DFT results

SevenNet-0 (machine-learned potential) run on Cu8Ga [I4/mmm, no. 139] finished: atomic volume = 12.2 Å³ per atom
rev-vdW-DF2 run on YHfPt2 [P4/mmm, no. 123] finished: heat of formation = -1.12 eV/atom
PET-MAD-S 1.6 (machine-learned potential) run on CdHg2Zn3Se6 [Pmm2, no. 25] finished: atomic volume = 25.9 Å³ per atom
r2SCAN meta-GGA run on Au3AgIn3Sb2 [I-4m2] finished: atomic volume = 24.1 Å³ per atom
r2SCAN meta-GGA run on Ti3Ni3PtAs4 [Cm, no. 8] finished: direction-averaged hole mass m_h (harmonic mean) = 1.159 m_0
DFT-LDA run on ZrSn3Se8 [P-3m1] finished: isotropic shear modulus μ (Hill approximation) = 18.47 GPa, Hill-averaged Young's modulus = 48.36 GPa, elastic stiffness coefficient c11 = 96.36 GPa, elastic stiffness coefficient c12 = 36.14 GPa, elastic stiffness coefficient c13 = 26.20 GPa, elastic stiffness coefficient c33 = 43.63 GPa
GFN1-xTB (tight binding) run on Ag7Cu [Fm-3m] finished: bulk elastic modulus = 109 GPa
optB88-vdW run on 4H-ZnS [P63mc], +5.4% shear strain between [0001] and [1-100] finished: direction-averaged hole mass m_h (harmonic mean) = 0.421 m_0, strain energy per atom = 4.699 meV/atom, shear stress σ_s = 1.427 GPa; vs measured: unstrained ZnS (phase not stated): hole mass = 0.58 m_e (300 K, zincblende and wurtzite not distinguished)
rSCAN run on WMoSi4C6 [P3m1, no. 156] finished: density of states N(E) averaged over approximately E_F ± 0.4 eV = 0.294 states/eV per atom
PBE0 run on Pb4Sn3S7 [Imm2, no. 44] finished: computed band gap = 0.79 eV
r2SCAN meta-GGA run on Pt2Co2GeSi3 [Pm, no. 6] finished: heat of formation = -0.53 eV/atom
evGW0@PBEsol run on LiAgAl2Sn2Se8 [Imm2, no. 44], +0.5% uniaxial strain parallel to [001] finished: computed minimum direct band gap = 0.706 eV, median of the optical transition energies = 5.085 eV
GGA-PBEsol run on TiTa4Fe5 [P4/mmm], -2.4% biaxial strain in the (001) plane finished: highest spin magnetic moment among all atomic sites = 1.030 Bohr magnetons, half-trace of the in-plane stress tensor (compression negative) = -7.654 GPa
TM run on CsTcCl6 [R-3m, no. 166] (remark: doubtful: it includes the strain energy of another functional's geometry) finished: heat of formation = -1.05 eV/atom
HSE06 hybrid DFT run on Na5AgAs2S8 [Pm, no. 6], +1.5% strain along the [010] axis, no transverse cell relaxation finished: computed band gap = 2.83 eV
HSE06 hybrid DFT run on HgGe3C2 [P3m1, no. 156], fixed PbGe3C2 cell (remark: doubtful) finished: density of states N(E) averaged over approximately E_F ± 0.2 eV = 0.296 states/eV per atom